Relaxed structures from a DFT study of interstitial Ni in Al2SbAs (P-4m2)

They can include metastable forms and reference structures, such as a clean host or a free molecule. Learned potentials proposed many of the starting structures, and made any amorphous part.

A periodic cell (Al24As12NiSb12, charge -2), relaxed in HSE06:
49
Lattice="-4.1789 -8.3578 -5.9181 4.1789 -8.3578 5.9181 -8.3578 4.1789 5.9181" pbc="T T T"
As -2.156 -10.424 -2.989
As -6.316 -6.271 -2.975
As -2.174 -6.286 -2.993
Al -2.078 -12.482 -1.609
Al -6.312 -8.354 -1.583
Al -6.267 -4.191 -1.585
Al -2.078 -4.228 -1.609
Al -1.961 -8.354 -1.498
Sb -8.421 -4.193 -0.13
Sb -4.167 -8.353 -0.042
Sb -8.386 -8.308 0.037
Sb -4.166 -4.187 0.014
Sb 0.065 -8.329 0.191
Al -0.061 -14.614 1.569
Al -4.186 -10.436 1.567
Al -4.123 -6.302 1.598
Al -8.259 -6.211 1.645
Al -8.285 -2.162 1.64
Al -4.15 -2.067 1.597
Al -0.049 -2.11 1.592
Al 0.026 -10.463 1.652
Al 0.039 -6.222 1.689
Ni -9.189 -4.196 2.378
As -6.298 -10.451 2.893
As -2.098 -10.457 2.965
As -6.164 -6.359 2.963
As -2.071 -6.25 3.012
As -2.104 -2.099 2.984
As -6.19 -2.003 2.954
Al -7.215 -4.181 3.684
Al -6.312 -12.544 4.224
Al -6.247 -8.412 4.307
Al -2.127 -8.364 4.342
Al 2.099 -8.35 4.307
Al -6.252 0.046 4.315
Al -2.224 -4.17 4.422
Sb -4.486 -4.174 5.744
Sb 0.005 -8.356 5.894
Sb -8.353 -8.328 5.907
Sb -0.019 -4.17 5.891
Sb -8.356 -0.024 5.909
Sb -8.355 4.169 5.912
Sb -4.209 -8.412 5.953
Al -4.213 -6.194 7.387
Al -4.189 -2.161 7.39
Al -0.042 -6.258 7.489
As -2.152 -6.275 8.811
As -6.233 -6.292 8.9
As -6.203 -2.056 8.901

A periodic cell (Al24As12NiSb12, charge +4, net moment 2 μB), relaxed in HSE06 with forces of up to 0.11 eV/Å left:
49
Lattice="-4.1789 -8.3578 -5.9181 4.1789 -8.3578 5.9181 -8.3578 4.1789 5.9181" pbc="T T T"
As -2.072 -10.461 -2.933
As -6.341 -6.239 -2.885
Al -2.079 -12.556 -1.596
Al -6.296 -8.358 -1.564
Al -2.097 -8.361 -1.626
Al -6.31 -4.107 -1.582
Al -2.106 -4.139 -1.632
Sb -4.165 -12.506 -0.011
Sb -8.345 -8.327 0.046
Sb -4.178 -8.333 -0.027
Sb -4.191 -4.167 -0.041
Sb -8.419 -4.117 0.006
Al -8.394 -6.232 1.597
Al -4.159 -6.244 1.637
Al -4.142 -2.077 1.633
Al -0.113 -14.603 1.715
Al -4.168 -10.418 1.659
Al 0.037 -10.407 1.651
Al -0.019 -6.252 1.657
Al -8.239 -2.059 1.674
Al 0.023 -2.09 1.668
As -2.071 -10.427 2.948
As -6.28 -6.18 2.915
As -10.444 -2.071 2.904
As -6.278 -10.425 3.015
As 2.105 -10.394 2.984
As -2.098 -6.26 2.997
As -6.202 -2.073 3.009
As -2.073 -2.071 2.975
Al -6.261 -12.618 4.235
Al -6.246 -8.231 4.236
Al -2.107 -8.368 4.322
Al 2.094 -8.297 4.319
Al -2.094 -4.159 4.339
Al -6.216 -4.157 4.363
Al -6.231 0.012 4.363
Sb -8.318 -12.502 5.906
Sb -8.306 -8.362 5.903
Sb -4.22 -8.366 5.914
Sb -0.001 -8.344 5.889
Sb -8.359 -4.148 5.873
Sb -8.374 0.014 5.88
Ni -6.254 -10.425 5.983
Sb -4.146 -4.167 5.954
Al -4.221 -6.257 7.506
Al -0.017 -6.251 7.54
Al -4.187 -2.07 7.523
As -2.12 -6.32 8.84
As -6.267 -2.07 8.87

A periodic cell (Al24As12NiSb12, charge +2), relaxed in HSE06 with forces of up to 0.28 eV/Å left:
49
Lattice="-4.1789 -8.3578 -5.9181 4.1789 -8.3578 5.9181 -8.3578 4.1789 5.9181" pbc="T T T"
Ni -2.887 -8.358 -3.911
As -6.311 -6.272 -2.929
Al -2.147 -12.572 -1.558
Al -6.285 -8.364 -1.58
Al -6.272 -4.167 -1.6
Al -2.122 -8.351 -1.513
Al -2.146 -4.155 -1.55
Sb -4.212 -8.354 0.018
Sb -8.347 -4.173 0.008
Sb -4.214 -4.194 0.021
Al -0.02 -10.473 1.612
Al -4.168 -10.442 1.59
Al -8.291 -6.274 1.567
Al -4.179 -6.274 1.611
Al -0.018 -6.24 1.615
Al -8.289 -2.068 1.559
Al -4.185 -2.092 1.589
Al -0.035 -14.604 1.725
Al -0.031 -2.11 1.725
As -6.259 -10.434 2.932
As -10.384 -6.256 2.944
As -10.382 -2.092 2.932
As -2.093 -10.449 2.958
As -6.256 -6.272 2.977
As -2.092 -6.264 2.959
As -6.255 -2.084 2.97
As -2.127 -2.094 2.988
Al -6.165 -12.531 4.235
Al -6.227 -8.371 4.306
Al -2.079 -8.354 4.304
Al 1.984 -8.371 4.274
Al -6.25 -4.176 4.31
Al -2.116 -4.192 4.33
Al -6.234 0.018 4.299
Sb -8.35 -8.413 5.868
Sb -0.016 -8.361 5.928
Sb -4.157 -8.349 5.905
Sb -8.342 -4.175 5.902
Sb -4.193 -4.178 5.925
Sb -0.037 -4.164 5.923
Sb -4.186 -0.001 5.926
Sb -8.349 0.058 5.876
Al -4.168 -6.268 7.488
Al 0.001 -6.264 7.488
Al -4.167 -2.091 7.493
As -6.264 -6.299 8.843
As -2.083 -6.274 8.848
As -6.265 -2.078 8.848
Sb -4.146 -4.172 11.701

A periodic cell (Al24As12NiSb12, charge +2), relaxed in HSE06 with forces of up to 0.11 eV/Å left:
49
Lattice="-4.1789 -8.3578 -5.9181 4.1789 -8.3578 5.9181 -8.3578 4.1789 5.9181" pbc="T T T"
Ni -2.858 -8.357 -3.947
As -6.298 -6.265 -2.94
Al -6.264 -8.36 -1.591
Al -6.278 -4.167 -1.598
Al -2.144 -12.582 -1.549
Al -2.094 -8.354 -1.493
Al -2.144 -4.139 -1.542
Sb -4.202 -8.357 0.02
Sb -8.36 -4.175 0.003
Sb -4.217 -4.189 0.019
Al -0.013 -10.457 1.625
Al -4.171 -10.443 1.595
Al -8.304 -6.275 1.567
Al -4.176 -6.273 1.605
Al -0.015 -6.252 1.632
Al -8.304 -2.073 1.564
Al -4.184 -2.093 1.589
Al -0.039 -14.562 1.674
Al -0.038 -2.148 1.679
As -6.263 -10.438 2.939
As -2.091 -10.446 2.962
As -10.395 -6.278 2.965
As -6.256 -6.268 2.965
As -2.094 -6.268 2.966
As -10.395 -2.074 2.957
As -6.256 -2.086 2.962
As -2.117 -2.097 2.981
Al -6.201 -12.536 4.251
Al -6.231 -8.363 4.298
Al -2.092 -8.357 4.318
Al 1.974 -8.366 4.271
Al -6.236 -4.176 4.301
Al -2.108 -4.191 4.331
Al -6.231 0.008 4.297
Sb -8.346 -8.366 5.866
Sb -0.024 -8.36 5.929
Sb -4.174 -8.35 5.911
Sb -8.315 -4.173 5.911
Sb -4.184 -4.178 5.923
Sb -0.035 -4.168 5.929
Sb -8.343 0.013 5.873
Sb -4.174 -0.003 5.914
Al -4.167 -6.268 7.491
Al -0.002 -6.263 7.497
Al -4.166 -2.089 7.494
As -6.262 -6.29 8.856
As -2.085 -6.277 8.856
As -6.261 -2.081 8.86
Sb -4.185 -4.177 11.695

A periodic cell (Al24As12NiSb12, charge +2, net moment 2 μB), relaxed in DD-RSH-CAM with forces of up to 0.12 eV/Å left:
49
Lattice="-4.1789 -8.3578 -5.9181 4.1789 -8.3578 5.9181 -8.3578 4.1789 5.9181" pbc="T T T"
Sb -4.176 -8.352 -5.908
As -2.09 -10.475 -2.941
As -6.35 -6.269 -2.891
Al -2.099 -12.575 -1.606
Al -6.267 -8.389 -1.577
Al -2.093 -8.393 -1.607
Al -2.101 -4.155 -1.615
Al -6.262 -4.132 -1.611
Sb -4.168 -12.52 0.012
Sb -8.346 -8.359 0.02
Sb -4.173 -8.356 0
Sb -8.382 -4.159 -0.006
Sb -4.185 -4.188 -0.012
Sb -0.025 -4.182 -0.003
Al -4.151 -10.435 1.596
Al 0.037 -10.423 1.597
Al -8.4 -6.273 1.599
Al -4.153 -6.269 1.576
Al -0.031 -6.273 1.585
Al -4.133 -2.097 1.57
Al 0.015 -2.115 1.614
Al -0.12 -14.627 1.685
Al -8.239 -2.082 1.676
As -2.064 -10.444 2.93
As 2.068 -6.268 2.938
As -6.27 -6.19 2.896
As -10.445 -2.093 2.909
As -6.266 -10.446 3.005
As 2.096 -10.425 2.974
As -2.095 -6.269 2.97
As -6.18 -2.089 3.003
As -2.072 -2.091 2.956
Al -6.288 -12.646 4.231
Al -6.265 -8.246 4.228
Al -2.06 -8.373 4.285
Al 2.072 -8.32 4.305
Al -2.066 -4.177 4.315
Al -6.252 -4.172 4.357
Al -6.269 -0.011 4.364
Sb -8.334 -8.372 5.924
Sb -4.177 -8.372 5.902
Sb 0.001 -8.361 5.919
Sb -8.365 -4.177 5.906
Sb -4.144 -4.171 5.925
Ni -6.263 -10.446 5.953
Al -4.219 -6.257 7.504
Al -0.01 -6.265 7.48
Al -4.204 -2.091 7.524
As -2.105 -6.348 8.824

A periodic cell (Al24As12NiSb12, charge +1, net moment 1 μB), relaxed in DD-RSH-CAM with forces of up to 0.17 eV/Å left:
49
Lattice="-4.1789 -8.3578 -5.9181 4.1789 -8.3578 5.9181 -8.3578 4.1789 5.9181" pbc="T T T"
As -6.29 -6.285 -2.959
As -2.107 -10.465 -2.914
As -2.111 -6.259 -2.921
Al -6.21 -4.175 -1.66
Al -6.299 -8.36 -1.577
Al -2.108 -12.6 -1.546
Al -2.115 -8.364 -1.524
Al -2.101 -4.128 -1.542
Sb -0.001 -12.534 0.009
Sb -4.22 -8.357 0.023
Sb -0.001 -8.349 0.017
Sb -8.295 -4.178 -0.032
Sb -4.2 -4.184 0.022
Sb 0.001 -4.172 0.018
Ni -10.414 -4.179 1.488
Al -0.036 -14.62 1.593
Al -4.205 -10.449 1.602
Al -0.028 -10.442 1.587
Al -8.345 -6.274 1.61
Al -4.198 -6.274 1.61
Al -0.035 -6.262 1.6
Al -8.343 -2.075 1.606
Al -4.195 -2.083 1.597
Al -0.039 -2.086 1.611
As 2.07 -10.461 2.94
As 2.069 -6.27 2.945
As -6.284 -10.448 2.978
As -2.109 -10.432 2.955
As -6.277 -6.263 2.985
As -2.112 -6.27 2.972
As -6.273 -2.092 2.978
As -2.115 -2.084 2.977
Al -6.278 -12.539 4.318
Al -6.276 -8.359 4.331
Al -2.111 -8.354 4.334
Al 1.995 -8.367 4.265
Al -6.275 -4.176 4.34
Al -2.114 -4.181 4.325
Al -6.279 0.001 4.331
Sb -4.196 -8.356 5.933
Sb -0.024 -8.354 5.932
Sb 4.092 -8.36 5.877
Sb -4.189 -4.174 5.932
Sb -0.032 -4.171 5.926
Sb -4.203 0.005 5.938
Al -4.184 -6.262 7.513
Al -0.024 -6.26 7.509
Al -4.186 -2.09 7.517
As -2.102 -6.272 8.891

A periodic cell (Al24As12NiSb12), relaxed in DD-RSH-CAM with forces of up to 0.14 eV/Å left:
49
Lattice="-4.1789 -8.3578 -5.9181 4.1789 -8.3578 5.9181 -8.3578 4.1789 5.9181" pbc="T T T"
As -6.25 -6.263 -2.948
Ni -4.178 -9.627 -2.133
Al -2.077 -12.574 -1.605
Al -6.222 -8.354 -1.6
Al -2.102 -8.363 -1.609
Al -6.248 -4.183 -1.581
Al -2.077 -4.185 -1.605
Sb -4.161 -12.513 0.003
Sb -8.319 -8.355 -0.004
Sb -8.35 -4.165 0.003
Sb -4.155 -4.145 0.009
Sb -4.155 -8.32 0.089
Al 0 -2.11 1.529
Al 0.01 -14.643 1.596
Al 0.004 -10.467 1.584
Al -4.161 -10.44 1.622
Al -8.337 -6.255 1.577
Al 0 -6.295 1.58
Al -4.173 -6.204 1.619
Al -8.354 -2.08 1.6
Al -4.181 -2.045 1.587
As -10.429 -6.324 2.943
As -6.258 -10.453 2.965
As -2.068 -10.462 2.977
As -6.263 -6.265 2.968
As -2.076 -6.286 2.965
As -10.441 -2.095 2.962
As -6.259 -2.087 2.96
As -2.091 -2.141 2.957
Al -6.259 -12.539 4.319
Al -6.259 -8.363 4.323
Al -2.077 -8.369 4.325
Al 2.098 -8.366 4.301
Al -6.263 -4.177 4.328
Al -2.082 -4.207 4.332
Al -6.238 -0.002 4.324
Sb -8.351 -8.38 5.915
Sb -4.166 -8.357 5.919
Sb 0.02 -8.323 5.917
Sb -8.364 -4.205 5.906
Sb -4.173 -4.185 5.925
Sb -8.341 -0.034 5.9
Al -4.169 -6.271 7.513
Al 0.016 -6.242 7.521
Al -4.162 -2.088 7.503
As -6.262 -6.28 8.87
As -2.076 -6.27 8.881
As -6.261 -2.112 8.856
Sb -4.174 -4.181 11.818

A periodic cell (Al24As12NiSb12, charge -1, net moment 1 μB), relaxed in DD-RSH-CAM with forces of up to 0.15 eV/Å left:
49
Lattice="-4.1789 -8.3578 -5.9181 4.1789 -8.3578 5.9181 -8.3578 4.1789 5.9181" pbc="T T T"
As -2.134 -10.389 -2.954
As -6.273 -6.274 -2.959
Al -2.2 -12.458 -1.598
Al -6.27 -8.361 -1.595
Al -2.122 -8.315 -1.62
Al -6.286 -4.191 -1.582
Al -2.091 -4.178 -1.631
Sb -0.027 -12.503 0.037
Sb -4.186 -8.346 0.013
Sb -8.364 -4.278 0.039
Sb -4.167 -4.167 -0.02
Al 0.02 -6.263 1.55
Al -0.016 -14.618 1.575
Al -4.191 -10.436 1.596
Al -0.023 -10.408 1.584
Al -4.16 -6.237 1.585
Al -8.371 -2.156 1.583
Al -4.189 -2.092 1.588
Al -0.017 -2.054 1.569
Al -8.359 -6.386 1.662
As -2.058 -6.285 2.93
As -10.458 -2.07 2.941
As -6.28 -2.083 2.947
As -6.262 -10.523 2.969
As -2.104 -10.458 2.965
As -6.23 -6.231 2.957
As -2.095 -2.093 2.954
Ni -8.38 -9.098 3.397
Al -6.251 -12.592 4.317
Al -2.076 -8.364 4.313
Al 2.091 -8.405 4.281
Al -6.228 -8.286 4.334
Al -6.278 -4.159 4.284
Al -2.08 -4.201 4.281
Al -6.277 -0.012 4.303
Sb -4.156 -8.42 5.921
Sb 0.019 -8.37 5.906
Sb -4.178 -4.314 5.85
Sb -8.368 -4.167 5.879
Sb -0.047 -4.183 5.95
Sb -4.191 -0.059 5.908
Sb -8.363 0.021 5.907
Al -4.178 -2.235 7.372
Al -4.179 -6.337 7.513
Al 0.001 -6.294 7.511
As -6.275 -6.296 8.848
As -2.087 -6.301 8.867
As -6.266 -2.162 8.856
Sb -4.186 -4.161 11.804

A periodic cell (Al24As12NiSb12, charge -1, net moment 1 μB), relaxed in DD-RSH-CAM with forces of up to 0.12 eV/Å left:
49
Lattice="-4.1789 -8.3578 -5.9181 4.1789 -8.3578 5.9181 -8.3578 4.1789 5.9181" pbc="T T T"
As -2.118 -10.418 -2.955
As -6.271 -6.279 -2.958
Al -2.159 -12.493 -1.587
Al -6.272 -8.367 -1.6
Al -2.115 -8.334 -1.608
Al -6.286 -4.192 -1.59
Al -2.095 -4.177 -1.631
Sb -4.191 -8.35 0.013
Sb -8.364 -4.267 0.028
Sb -4.169 -4.165 -0.027
Sb -0.013 -12.514 0.057
Al -0.014 -14.633 1.586
Al -4.201 -10.442 1.595
Al -0.026 -10.405 1.588
Al -0.002 -6.256 1.55
Al -4.168 -6.233 1.577
Al -8.374 -2.142 1.569
Al -4.187 -2.095 1.585
Al -0.015 -2.068 1.575
Al -8.349 -6.367 1.658
As -2.07 -6.284 2.936
As -10.454 -2.084 2.946
As -6.282 -2.068 2.933
As -6.276 -10.53 2.971
As -2.106 -10.459 2.964
As -6.234 -6.198 2.952
As -2.093 -2.097 2.951
Ni -8.37 -9.163 3.452
Al -6.252 -12.604 4.31
Al -2.083 -8.367 4.312
Al 2.083 -8.395 4.3
Al -6.24 -8.286 4.292
Al -2.077 -4.199 4.289
Al -6.269 -4.136 4.28
Al -6.274 -0.01 4.3
Sb -4.178 -8.406 5.901
Sb 0.009 -8.368 5.91
Sb -4.174 -4.289 5.859
Sb -8.359 -4.164 5.884
Sb -0.031 -4.185 5.941
Sb -8.366 0.019 5.9
Sb -4.186 -0.044 5.906
Al -4.168 -2.208 7.383
Al -4.183 -6.329 7.504
Al 0.001 -6.29 7.51
As -6.278 -6.284 8.849
As -2.091 -6.308 8.858
As -6.276 -2.141 8.86
Sb -4.182 -4.173 11.809

A periodic cell (Al24As12NiSb12, charge +4), relaxed in DD-RSH-CAM:
49
Lattice="-4.1789 -8.3578 -5.9181 4.1789 -8.3578 5.9181 -8.3578 4.1789 5.9181" pbc="T T T"
Sb -4.164 -8.322 -5.893
As -2.081 -10.457 -2.94
As -6.351 -6.236 -2.882
Al -2.032 -12.554 -1.613
Al -6.315 -8.362 -1.571
Al -2.047 -8.361 -1.634
Al -6.324 -4.098 -1.591
Al -2.058 -4.146 -1.642
Sb -4.154 -12.498 -0.052
Sb -4.168 -8.333 -0.067
Sb -4.182 -4.166 -0.077
Sb -8.348 -8.331 0.041
Sb -0.005 -8.329 -0.006
Sb -0.026 -4.165 0.009
Sb -8.407 -4.118 0.016
Al 0.045 -10.406 1.6
Al -0.012 -6.254 1.602
Al -8.394 -6.239 1.604
Al 0.035 -2.087 1.618
Al -0.137 -14.603 1.696
Al -4.172 -10.412 1.698
Al -4.163 -6.24 1.674
Al -8.222 -2.058 1.688
Al -4.145 -2.075 1.672
As -2.059 -10.425 2.932
As -6.284 -6.177 2.933
As 2.076 -6.25 2.943
As -10.456 -2.079 2.897
As -6.287 -10.433 3.026
As 2.095 -10.407 2.969
As -2.08 -6.257 2.978
As -6.197 -2.069 3.038
As -2.054 -2.067 2.956
Al -6.263 -8.234 4.249
Al -6.29 -12.63 4.254
Al -2.116 -8.361 4.303
Al 2.126 -8.31 4.29
Al -2.104 -4.155 4.319
Al -6.241 -4.159 4.392
Al -6.262 0.009 4.401
Sb -8.312 -8.364 5.945
Sb -4.209 -8.363 5.914
Sb 0.008 -8.335 5.855
Sb -4.138 -4.155 5.947
Ni -6.264 -10.439 5.995
Al -4.22 -6.248 7.507
Al -4.196 -2.066 7.532
Al -0.031 -6.248 7.578
As -2.128 -6.329 8.858

A periodic cell (Al24As12NiSb12, charge -2), relaxed in DD-RSH-CAM:
49
Lattice="-4.1789 -8.3578 -5.9181 4.1789 -8.3578 5.9181 -8.3578 4.1789 5.9181" pbc="T T T"
As -2.146 -10.43 -2.981
As -6.311 -6.274 -2.976
As -2.165 -6.28 -2.985
Al -2.081 -12.49 -1.605
Al -6.313 -8.355 -1.584
Al -6.262 -4.19 -1.593
Al -2.08 -4.219 -1.606
Al -1.963 -8.354 -1.504
Sb -8.411 -4.194 -0.127
Sb -4.168 -8.352 -0.042
Sb -8.387 -8.309 0.038
Sb -4.167 -4.185 0.017
Sb 0.066 -8.327 0.185
Al -0.053 -14.615 1.574
Al -4.186 -10.436 1.568
Al -4.123 -6.302 1.599
Al -8.264 -6.209 1.644
Al -8.29 -2.165 1.639
Al -4.148 -2.066 1.6
Al -0.041 -2.111 1.598
Al 0.027 -10.462 1.65
Al 0.039 -6.22 1.689
Ni -9.205 -4.196 2.368
As -6.297 -10.453 2.893
As -2.097 -10.455 2.963
As -6.168 -6.358 2.961
As -2.072 -6.25 3.012
As -2.101 -2.1 2.985
As -6.194 -2.005 2.954
Al -7.221 -4.181 3.676
Al -6.308 -12.544 4.227
Al -6.247 -8.412 4.306
Al -2.128 -8.364 4.342
Al 2.1 -8.35 4.308
Al -6.253 0.046 4.314
Al -2.227 -4.17 4.422
Sb -4.499 -4.173 5.733
Sb 0.005 -8.356 5.895
Sb -8.352 -8.331 5.909
Sb -0.023 -4.171 5.893
Sb -8.355 -0.022 5.911
Sb -8.352 4.168 5.916
Sb -4.21 -8.411 5.954
Al -4.212 -6.19 7.385
Al -4.188 -2.165 7.388
Al -0.041 -6.26 7.492
As -2.152 -6.274 8.812
As -6.231 -6.287 8.898
As -6.201 -2.059 8.9

A periodic cell (Al24As12NiSb12, charge +4, net moment 2 μB), relaxed in DD-RSH-CAM:
49
Lattice="-4.1789 -8.3578 -5.9181 4.1789 -8.3578 5.9181 -8.3578 4.1789 5.9181" pbc="T T T"
As -2.075 -10.457 -2.939
As -6.352 -6.246 -2.874
Al -2.082 -12.546 -1.602
Al -6.294 -8.368 -1.564
Al -2.089 -8.358 -1.632
Al -6.301 -4.108 -1.59
Al -2.099 -4.144 -1.641
Sb -4.168 -12.499 -0.01
Sb -8.344 -8.34 0.044
Sb -4.173 -8.333 -0.031
Sb -4.184 -4.167 -0.046
Sb -8.396 -4.13 0.011
Al 0.026 -10.399 1.636
Al -0.018 -6.251 1.645
Al -8.39 -6.244 1.605
Al -4.154 -6.243 1.636
Al -4.132 -2.079 1.635
Al -0.14 -14.605 1.708
Al -4.172 -10.414 1.666
Al -8.21 -2.06 1.685
Al 0.024 -2.098 1.653
As -2.075 -10.421 2.949
As -6.274 -6.173 2.916
As -10.443 -2.072 2.895
As -6.28 -10.428 3.025
As 2.096 -10.4 2.973
As -2.093 -6.248 2.989
As 2.082 -6.247 2.957
As -6.182 -2.074 3.022
As -2.065 -2.074 2.971
Al -6.273 -12.635 4.244
Al -6.252 -8.217 4.241
Al -2.096 -8.354 4.309
Al 2.087 -8.309 4.308
Al -2.091 -4.155 4.335
Al -6.224 -4.158 4.372
Al -6.237 0.01 4.373
Sb -8.348 -12.516 5.918
Sb -4.192 -8.355 5.916
Sb -8.33 -8.347 5.916
Sb -0.001 -8.345 5.891
Sb -4.144 -4.157 5.95
Sb -8.364 -4.142 5.878
Sb -8.38 0.008 5.882
Ni -6.26 -10.424 5.968
Al -4.22 -6.248 7.515
Al -0.017 -6.249 7.541
Al -4.193 -2.072 7.544
As -2.117 -6.327 8.842

A periodic cell (Al24As12NiSb12, charge +2), relaxed in DD-RSH-CAM with forces of up to 0.18 eV/Å left:
49
Lattice="-4.1789 -8.3578 -5.9181 4.1789 -8.3578 5.9181 -8.3578 4.1789 5.9181" pbc="T T T"
Ni -2.885 -8.357 -3.918
As -6.296 -6.262 -2.938
Al -2.149 -12.598 -1.554
Al -6.264 -8.361 -1.597
Al -6.266 -4.16 -1.606
Al -2.13 -4.125 -1.526
Al -2.068 -8.368 -1.42
Sb -4.212 -8.357 0.035
Sb -8.347 -4.175 -0.003
Sb -4.211 -4.189 0.02
Al -0.057 -14.515 1.64
Al -0.01 -10.469 1.6
Al -4.168 -10.448 1.597
Al -8.294 -6.276 1.559
Al -4.174 -6.269 1.611
Al -0.019 -6.254 1.606
Al -0.062 -2.182 1.63
Al -8.287 -2.077 1.56
Al -4.18 -2.094 1.586
As -6.263 -10.437 2.937
As -2.083 -10.445 2.954
As -10.411 -6.26 2.95
As -6.256 -6.264 2.968
As -2.089 -6.276 2.963
As -10.392 -2.105 2.969
As -6.248 -2.078 2.967
As -2.115 -2.101 2.983
Al -6.199 -12.522 4.256
Al -6.236 -8.363 4.291
Al -2.097 -8.36 4.314
Al 1.963 -8.364 4.257
Al -6.243 -4.17 4.302
Al -2.115 -4.199 4.323
Al -6.237 0.017 4.3
Sb -8.352 -8.353 5.85
Sb -0.026 -8.359 5.932
Sb -4.182 -8.35 5.915
Sb -8.289 -4.176 5.948
Sb -4.186 -4.177 5.921
Sb -0.041 -4.167 5.925
Sb -8.333 -0.01 5.892
Sb -4.169 -0.007 5.912
Al -4.161 -6.263 7.49
Al -0.001 -6.259 7.494
Al -4.171 -2.095 7.495
As -6.258 -6.296 8.852
As -2.084 -6.265 8.867
As -6.269 -2.086 8.855
Sb -4.196 -4.162 11.718

A periodic cell (Al24As12NiSb12, charge +2, net moment 2 μB), relaxed in DD-RSH-CAM:
49
Lattice="-4.1789 -8.3578 -5.9181 4.1789 -8.3578 5.9181 -8.3578 4.1789 5.9181" pbc="T T T"
As -2.103 -10.421 -2.936
As -6.327 -6.285 -2.949
As -2.108 -6.291 -2.929
Al -6.167 -4.165 -1.687
Al -2.109 -12.593 -1.553
Al -6.287 -8.368 -1.586
Al -2.111 -8.363 -1.455
Al -2.109 -4.117 -1.548
Sb -4.235 -8.363 0.038
Sb -8.246 -4.178 -0.02
Sb -4.194 -4.198 0.025
Ni -10.479 -4.172 1.454
Al -0.096 -14.578 1.602
Al -4.213 -10.456 1.605
Al -0.038 -10.448 1.597
Al -8.295 -6.308 1.614
Al -4.188 -6.282 1.615
Al -0.036 -6.265 1.605
Al -4.195 -2.089 1.587
Al -0.099 -2.137 1.606
Al -8.3 -2.048 1.616
As 2.068 -10.46 2.933
As -6.284 -10.45 2.99
As -2.12 -10.422 2.955
As -6.253 -6.266 3.001
As -2.107 -6.271 2.968
As -6.251 -2.093 2.99
As -2.136 -2.097 2.983
Al 1.94 -8.355 4.228
Al -6.258 -12.539 4.316
Al -6.262 -8.364 4.337
Al -2.107 -8.347 4.335
Al -6.26 -4.178 4.346
Al -2.117 -4.193 4.325
Al -6.26 0.006 4.329
Sb -0.028 -8.352 5.941
Sb 4.044 -8.36 5.877
Sb -8.357 -8.343 5.911
Sb -4.187 -8.348 5.939
Sb -8.333 -4.176 5.95
Sb -4.18 -4.175 5.937
Sb -0.032 -4.159 5.911
Sb -8.356 -0.014 5.913
Sb -4.186 -0.006 5.932
Al -4.183 -6.254 7.517
Al -0.04 -6.245 7.495
Al -4.176 -2.096 7.517
As -2.103 -6.266 8.897
As -6.283 -2.077 8.853

A periodic cell (Al24As12NiSb12, charge +1, net moment 1 μB), relaxed in HSE06 with forces of up to 0.18 eV/Å left:
49
Lattice="-4.1789 -8.3578 -5.9181 4.1789 -8.3578 5.9181 -8.3578 4.1789 5.9181" pbc="T T T"
As -6.294 -6.285 -2.959
As -2.114 -10.448 -2.919
As -2.106 -6.267 -2.931
Al -6.207 -4.176 -1.661
Al -2.114 -12.591 -1.55
Al -6.294 -8.361 -1.579
Al -2.104 -4.135 -1.552
Al -2.111 -8.358 -1.518
Sb -0.005 -12.537 0.004
Sb -4.219 -8.357 0.025
Sb 0.003 -8.351 0.02
Sb -8.301 -4.17 -0.039
Sb -4.198 -4.183 0.019
Sb -0.002 -4.177 0.01
Ni -10.416 -4.182 1.502
Al -0.036 -14.625 1.597
Al -4.205 -10.449 1.603
Al -0.027 -10.447 1.589
Al -8.356 -6.269 1.61
Al -4.199 -6.271 1.609
Al -0.035 -6.261 1.602
Al -8.343 -2.079 1.607
Al -4.197 -2.085 1.598
Al -0.043 -2.093 1.605
As 2.07 -10.458 2.946
As 2.072 -6.267 2.947
As -6.284 -10.449 2.981
As -2.109 -10.433 2.957
As -6.282 -6.261 2.98
As -2.113 -6.268 2.972
As -6.274 -2.093 2.98
As -2.116 -2.085 2.974
Al -6.283 -12.543 4.322
Al -6.276 -8.357 4.329
Al -2.11 -8.353 4.335
Al 2.006 -8.363 4.273
Al -6.274 -4.176 4.34
Al -2.115 -4.179 4.326
Al -6.278 0.002 4.33
Sb -4.195 -8.359 5.931
Sb -0.022 -8.358 5.93
Sb 4.109 -8.359 5.889
Sb -4.189 -4.176 5.934
Sb -0.033 -4.17 5.926
Sb -4.2 0.01 5.936
Al -4.186 -6.266 7.513
Al -0.025 -6.262 7.507
Al -4.183 -2.087 7.515
As -2.102 -6.272 8.889

A periodic cell (Al24As12NiSb12), relaxed in HSE06 with forces of up to 0.18 eV/Å left:
49
Lattice="-4.1789 -8.3578 -5.9181 4.1789 -8.3578 5.9181 -8.3578 4.1789 5.9181" pbc="T T T"
Ni -2.899 -8.359 -3.791
As -6.28 -6.279 -2.963
Al -2.106 -12.558 -1.574
Al -6.243 -8.375 -1.612
Al -6.281 -4.192 -1.596
Al -2.108 -4.179 -1.57
Al -2.078 -8.363 -1.531
Sb 0 -12.578 0.012
Sb -8.334 -8.369 -0.011
Sb -4.183 -8.369 0.025
Sb -8.367 -4.186 0.01
Sb -4.194 -4.201 0.015
Sb -0.015 -4.163 -0.001
Al -0.007 -14.677 1.602
Al -4.177 -10.452 1.597
Al -0.001 -10.474 1.579
Al -8.326 -6.285 1.583
Al -4.178 -6.287 1.605
Al 0.009 -6.253 1.579
Al -8.322 -2.096 1.594
Al -4.179 -2.107 1.593
Al 0.003 -2.071 1.598
As 2.083 -10.475 2.95
As -2.077 -6.274 2.949
As -6.262 -10.457 2.956
As -2.084 -10.463 2.956
As -10.387 -6.288 2.976
As -6.258 -6.28 2.971
As -10.388 -2.085 2.974
As -6.247 -2.098 2.977
As -2.09 -2.112 2.95
Al -6.257 -12.554 4.296
Al -6.273 -8.374 4.329
Al -2.098 -8.366 4.311
Al 2.028 -8.374 4.295
Al -6.262 -4.19 4.333
Al -2.089 -4.191 4.32
Al -6.27 -0.004 4.339
Sb -4.178 -8.378 5.917
Sb -0.013 -8.369 5.93
Sb -8.336 -4.183 5.943
Sb -4.166 -4.183 5.934
Sb -0.01 -4.18 5.93
Al -4.179 -6.29 7.504
Al -0.005 -6.276 7.505
Al -4.174 -2.087 7.509
As -2.089 -6.291 8.866
As -6.267 -2.096 8.876
Sb -4.201 -4.198 11.743
